Co₃Ru₄ in R-3m, #166 | DFT-r2SCAN | mass density 10.40 g cm⁻³ | E_hull (compound itself excluded from the hull) 328 meV atom⁻¹ | crystal binding energy relative to isolated atoms 5.30 eV atom⁻¹ | N(EF) 0.93 per eV per atom
LaMg₄Cu in P-62m, #189 | DFT-r2SCAN | mass density 3.57 g cm⁻³ | E_hull (compound itself excluded from the hull) 11 meV atom⁻¹ | crystal binding energy relative to isolated atoms 2.57 eV atom⁻¹ | N(EF) 0.64 per eV per atom
Na₂ZnGeO₄ in Pc, #7 | r2SCAN+rVV10 | mass density 3.94 g cm⁻³ | E_hull (compound itself excluded from the hull) -18 meV atom⁻¹ | crystal binding energy relative to isolated atoms 4.34 eV atom⁻¹
Sc₃IrO₆ in R-3, #148 | DFT-r2SCAN | mass density 5.99 g cm⁻³ | E_hull (compound itself excluded from the hull) 74 meV atom⁻¹ | crystal binding energy relative to isolated atoms 6.66 eV atom⁻¹
V₃MoO₄(PO₄)₄ in P2, #3 | r2SCAN+rVV10 | mass density 3.71 g cm⁻³ | E_hull (compound itself excluded from the hull) 2 meV atom⁻¹ | crystal binding energy relative to isolated atoms 5.71 eV atom⁻¹
Hf5Zr2N2 in C2/m | DFT-PBEsol | mass density 11.52 g cm⁻³ | E_hull (compound itself excluded from the hull) 81 meV atom⁻¹ | N(EF) 0.88 per eV per atom
Sc₇Si₂Te₂ in Imm2, #44 | DFT-r2SCAN | mass density 4.26 g cm⁻³ | E_hull (compound itself excluded from the hull) 35 meV atom⁻¹ | crystal binding energy relative to isolated atoms 4.69 eV atom⁻¹ | N(EF) 0.62 per eV per atom
MgHgS₂ in P-4m2, #115 | r2SCAN+rVV10 | mass density 5.02 g cm⁻³ | E_hull (compound itself excluded from the hull) 56 meV atom⁻¹ | crystal binding energy relative to isolated atoms 3.08 eV atom⁻¹
Cu₂CdSiSe₃S in Cm, #8 | DFT-r2SCAN | mass density 5.19 g cm⁻³ | E_hull (compound itself excluded from the hull) 7 meV atom⁻¹ | crystal binding energy relative to isolated atoms 3.52 eV atom⁻¹
BaYCl₅ in C2/c, #15 | DFT-r2SCAN | mass density 3.71 g cm⁻³ | E_hull (compound itself excluded from the hull) 8 meV atom⁻¹ | crystal binding energy relative to isolated atoms 4.58 eV atom⁻¹
ReGa₂₆As₂₇ in F-43m, #216 | r2SCANh | mass density 5.48 g cm⁻³ | E_hull (compound itself excluded from the hull) 45 meV atom⁻¹
Fe₃GaSi₂ in P4/mmm, #123 | DFT-r2SCAN | mass density 7.65 g cm⁻³ | E_hull (compound itself excluded from the hull) 80 meV atom⁻¹ | crystal binding energy relative to isolated atoms 4.51 eV atom⁻¹ | N(EF) 0.39 per eV per atom
DyPaO4 in P4/mmm | DFT-r2SCAN | mass density 9.86 g cm⁻³ | E_hull (compound itself excluded from the hull) -162 meV atom⁻¹
BaEr₂Se₄ in Pnma, #62 | r2SCAN+rVV10 | mass density 6.68 g cm⁻³ | E_hull (compound itself excluded from the hull) -71 meV atom⁻¹ [lab value: density = 6.48 g/cm³ (CaFe2O4 type, pycnometric)]
B₂Te₃ in Imm2, #44 | r2SCAN+rVV10 | mass density 5.99 g cm⁻³ | crystal binding energy relative to isolated atoms 3.73 eV atom⁻¹ | N(EF) 0.088 per eV per atom
Zr₁₀Sn₅Bi₃ in P-62m, #189 | r2SCAN+rVV10 | mass density 8.74 g cm⁻³ | E_hull (compound itself excluded from the hull) -11 meV atom⁻¹ | crystal binding energy relative to isolated atoms 5.35 eV atom⁻¹ | N(EF) 0.35 per eV per atom